compound & symmetry & system & method & remark & result \\
\hline
NaHSe & #40 & - & HSE06+D3(BJ) & doubtful: it includes the strain energy of another functional's geometry & energy relative to the P4/nmm structure -13.26 meV/atom \\
Au$_2$SnBi intermetallic & #59 & - & LDA & - & computed band gap 0.00 eV \\
yttrium cobalt oxide Y$_2$Co$_2$O$_5$ & #84 & - & PBEsol & - & transverse speed of sound in a polycrystal 3.254 km/s; elastic Debye temperature 485.5 K \\
CuAuBiSn$_2$ intermetallic & #156 & - & HSE06 & - & volume 23.6 Å³/atom \\
Ti$_2$Rh$_2$Co$_2$ZnAl & #74 & - & r2SCAN & - & formation energy -0.68 eV/atom \\
ZrTi$_3$Co$_2$Pb$_2$ intermetallic & #6 & - & r2SCAN & - & density of states within about 0.2 eV of the Fermi level 0.744 states/eV per atom \\
TiSiO$_4$ & #65 & - & GW (G0W0 from r2SCAN) & - & computed band gap 3.03 eV \\
strontium platinum silver antimonide Sr$_2$Pt$_4$AgSb$_3$ & #115 & uniaxial [001] strain of -4.5%, laterally clamped & OFR2 & doubtful & density of states within about 0.2 eV of the Fermi level 0.361 states/eV per atom \\
Ba$_3$GeAlSn$_2$ & #44 & - & PBEsol & - & lowest optical phonon at the zone centre (negative if imaginary) 42.44 cm⁻¹ \\
Ag3AuS6 & P1 & - & r2SCAN & - & bulk modulus 45 GPa \\
Sc$_4$CoAg$_3$ intermetallic & #123 & uniaxially strained by +3.6% along [001] & AM05 & - & net magnetic moment 0.00 μB/atom \\
strontium calcium hafnium oxide SrCaHf$_2$O$_6$ & #123 & keeping the SrPbHf$_2$O$_6$ lattice & PBE0@PBE & - & computed band gap 6.25 eV \\